α-cristobalite SiO2(101) with 4.9 single silanols per nm², band of the O-H stretch of weakly hydrogen-bonded OH bonded to Si (one mode per cell) at the reacting site before the step La-O-H* + Hf(NMe2)4 → La-O-Hf(NMe2)3* + HNMe2 (earlier: LaCp3 binds at O-H and loses Cp as CpH, then H2O replaces the grafted group's Cp with OH, releasing CpH (twice)), 1.6 nm² cell
functional: r2SCAN+rVV10
remark: other bonds also changed, which the equation doesn't show
mean length of the bonds involved in the stretch: 0.964 angstrom
axial component of the bond's Cartesian interatomic force constant: 48.9 eV/Å²
H···O hydrogen-bond length: 2.51 angstrom